Calculated properties

| compound | space group | case | functional | result | measured |
|---|---|---|---|---|---|
| tetragonal BaHfAl intermetallic | #129 | - | r2SCAN | density 5.96 g/cm³; energy above competing phases 294 meV/atom; cohesive energy 4.02 eV/atom; states at Fermi level 0.63 per eV per atom | - |
| orthorhombic CuGe₂N₃ | #36 | - | r2SCAN | density 5.70 g/cm³; cohesive energy 4.36 eV/atom | - |
| sulvanite-type NbCu₃Te₄ | - | - | r2SCAN+rVV10 | density 6.40 g/cm³; energy above competing phases -77 meV/atom; cohesive energy 3.98 eV/atom | - |
| Co2Ga2Ge | P-3m1 | - | r2SCAN | density 8.23 g/cm³; cohesive energy 3.93 eV/atom; states at Fermi level 0.594 per eV per atom | - |
| trigonal beryllium molybdate | #147 | ISPIN = 1 | r2SCAN+rVV10 | density 2.86 g/cm³; cohesive energy 5.88 eV/atom | - |
| monoclinic copper magnesium oxide (Cu₄MgO₃) | #6 | - | r2SCAN | density 6.37 g/cm³; cohesive energy 4.28 eV/atom; states at Fermi level 0.169 per eV per atom | - |
| Ca3HfO5 | P63/mmc | - | r2SCAN | density 4.81 g/cm³; energy above competing phases 235 meV/atom; cohesive energy 6.20 eV/atom | - |
| orthorhombic silver orthovanadate | #18 | - | r2SCAN | density 6.45 g/cm³; energy above competing phases 42 meV/atom; cohesive energy 4.30 eV/atom | - |
| tetragonal GdCo intermetallic | #141 | - | r2SCAN | density 8.35 g/cm³; energy above competing phases 17 meV/atom; cohesive energy 4.44 eV/atom; states at Fermi level 0.70 per eV per atom | - |
| orthorhombic In₂GeSe₅ | #20 | - | r2SCAN+rVV10 | density 5.12 g/cm³; energy above competing phases 15 meV/atom; cohesive energy 3.38 eV/atom | - |
| hexagonal strontium nickel hydride (SrNi₂H₆) | #191 | - | r2SCAN | density 4.44 g/cm³; energy above competing phases -54 meV/atom; cohesive energy 3.13 eV/atom; states at Fermi level 0.22 per eV per atom | - |
| Fe3MoO6 | Ia-3 | - | r2SCAN+U | density 5.27 g/cm³ | - |
| NdYSc2O6 | I-4m2 | - | r2SCAN | density 4.46 g/cm³; energy above competing phases 167 meV/atom | - |
| cubic barium zinc nitride (Ba₃Zn₃N₄) | #217 | - | r2SCAN | density 6.03 g/cm³; energy above competing phases 307 meV/atom; cohesive energy 3.21 eV/atom | - |
| cubic Hf₃NbFe₂ intermetallic | #227 | - | r2SCAN | density 11.49 g/cm³; cohesive energy 5.88 eV/atom; states at Fermi level 0.673 per eV per atom | - |
| triclinic SiBAsO₆ | #1 | - | r2SCAN+rVV10 | density 3.59 g/cm³; energy above competing phases 43 meV/atom; cohesive energy 5.69 eV/atom | - |
| monoclinic InGe₃N₃ | #11 | - | r2SCAN | density 5.67 g/cm³; energy above competing phases 70 meV/atom; cohesive energy 4.11 eV/atom; states at Fermi level 0.09 per eV per atom | - |
| Ti2VGa | P-6m2 | - | r2SCAN | density 5.71 g/cm³; energy above competing phases 70 meV/atom; cohesive energy 4.50 eV/atom; states at Fermi level 0.52 per eV per atom | - |
| ScNbOSe3 | P-1 | - | r2SCAN+rVV10 | density 5.63 g/cm³; energy above competing phases 65 meV/atom; cohesive energy 5.48 eV/atom; states at Fermi level 0.26 per eV per atom | - |
| monoclinic silver zinc antimonide (Ag₂ZnSb) | #10 | - | r2SCAN+rVV10 | density 8.59 g/cm³; energy above competing phases 33 meV/atom; cohesive energy 2.71 eV/atom; states at Fermi level 0.24 per eV per atom | - |
| rhombohedral dicobalt trioxide | #167 | - | r2SCAN | density 6.54 g/cm³; energy above competing phases -35 meV/atom; cohesive energy 4.92 eV/atom | Co2O3 (hexagonal): density 5.18 g/cm³ |
| triclinic Cu₂SeO₆ | #2 | - | r2SCAN+rVV10 | density 4.45 g/cm³; energy above competing phases 48 meV/atom; cohesive energy 3.75 eV/atom | - |
| MnTcF6 | P2/c | - | r2SCAN+U | density 4.04 g/cm³; energy above competing phases 23 meV/atom | - |
| orthorhombic nickel gallium arsenide (Ni₂GaAs) | #31 | - | r2SCAN | density 8.13 g/cm³; energy above competing phases 30 meV/atom; cohesive energy 4.08 eV/atom; states at Fermi level 0.32 per eV per atom | - |
| monoclinic molybdenum gold phosphide (MoAu₃P₂) | #4 | - | r2SCAN+rVV10 | density 12.73 g/cm³; energy above competing phases 70 meV/atom; cohesive energy 4.31 eV/atom; states at Fermi level 0.29 per eV per atom | - |
| tetragonal sodium lithium magnesium oxide (Na₂Li₄Mg₂O₅) | #136 | - | r2SCAN+U | density 2.36 g/cm³ | - |
| monoclinic PtSnO₆C | #10 | - | r2SCAN+rVV10 | density 6.63 g/cm³; energy above competing phases 63 meV/atom; cohesive energy 5.09 eV/atom | - |
| orthorhombic calcium lanthanum aluminum arsenide (Ca₃LaAlAs₄) | #58 | - | r2SCAN | density 4.12 g/cm³; energy above competing phases 55 meV/atom; cohesive energy 4.15 eV/atom | - |
| orthorhombic GeSe₃S | #40 | - | r2SCAN | density 3.79 g/cm³; energy above competing phases 34 meV/atom; cohesive energy 3.07 eV/atom | - |
| monoclinic indium oxide (In₃O₄) | #14 | - | r2SCAN | density 6.67 g/cm³; energy above competing phases 50 meV/atom; cohesive energy 4.37 eV/atom | - |
| rhombohedral titanium vanadium oxide (TiVO₃) | #148 | - | r2SCAN+U | density 4.65 g/cm³; energy above competing phases -29 meV/atom | - |
| monoclinic niobium molybdenum oxide (Nb₂MoO₆) | #14 | - | r2SCAN | density 6.06 g/cm³; energy above competing phases 53 meV/atom; cohesive energy 6.49 eV/atom | - |